First-principles data

clean Al(111) surface after uptake of 1.2 S atoms/nm², removal of one surface atom as Al(g), simulation cell with a 0.83 nm² cross-section parallel to the surface
functional: rev-vdW-DF2//r²SCAN+rVV10
remark: not checked against measurements; an upper bound
removal energy (at the easiest site found, with any ligands taken from the surface): 3.96 eV

Si(100)-(2×1), with one OH and one H on each dimer, and every OH on the same side of the row, after replacing 1.7 OH per nm² by Cl, removal of one surface atom as SiCl(g), 1.18 nm² cell
functional: RPBE//r²SCAN+rVV10
remark: not checked against measurements; an upper bound
removal energy (at the easiest site found, with any ligands taken from the surface): 5.19 eV

clean Cu(100) surface after uptake of 11.8 H atoms/nm², removal of one surface atom as CuH(g), simulation cell with a 1.01 nm² cross-section parallel to the surface
functional: r²SCAN+rVV10
remark: not checked against measurements; an upper bound
removal energy (at the easiest site found, with any ligands taken from the surface): 3.93 eV

Si0.5Ge0.5(100)-(2×1), with one H on each dimer atom, after adsorbing 2.4 HF per nm², removal of one surface atom as SiF3(g), 1.23 nm² cell
functional: rev-vdW-DF2//r²SCAN+rVV10
remark: not checked against measurements; a rebuilt layer, which a real surface needn't reach; an upper bound; one random arrangement of the alloy
removal energy (at the easiest site found, with any ligands taken from the surface): 2.97 eV